First-principles data

| Compound | Case | Functional | Remark | Result |
|---|---|---|---|---|
| O(2×1)/W(110) with threefold-hollow adsorption at θ_O = 0.5 | surface W atom (bonded to O and 10 W, and to O and Ru of the adsorbate; 1.2 Å below the adsorbate-free surface's top heavy atom) beside reacted RuO4 (split into O2Ru (on W) and 2 × O (on W)), coverage 0.88 per nm² | r2SCAN+rVV10 | other products may be lower | internuclear distance of the tungsten-oxygen bond 2.08 Å; lower end of the W–W bond-length range 2.61 Å; longest W-W bond distance 3.57 Å; surface–adsorbate W–O bond length 2.08 Å; surface–adsorbate W–Ru bond length 2.36 Å |
| bare m-ZrO2(-111) surface | C atom (in C3H5O2; bonded to 2 O and C) of reacted EtCOOH (split into C3H5O2 (on Zr) and H (on O)), coverage 0.75 per nm² | PBEsol ΔSCF on r2SCAN+rVV10 geometries | not checked against measurements; other products may be lower; less sure, as electrons probably drifted into a level that the hole pulls down | C 1s XPS binding-energy shift relative to C bonded to 2 O and C in propionic acid vapor -1.39 eV |
| diffusion of the interstitial O along the Σ5 (210)[001] symmetric tilt grain boundary in L12 Al3Sc | - | DFT (PBEsol) | not checked against measurements | point-defect segregation energy from bulk Al3Sc (negative if exothermic) -0.71 eV |
| CH3CH2OH* decomposition to CH2CH2OH* + H* over Rh(111) in the presence of coadsorbed ethylcyclopentadienyl (EtCp) at 1.9 nm⁻² | 1.57 nm² cell | harmonic transition-state theory on rev-vdW-DF2 | this method missed its lab check on clean surfaces' barriers; any barrier to entering the layer is left out | log10 γ (reaction probability per gas-phase collision with the surface, no blocking by the layer, 300 °C) -4.9 |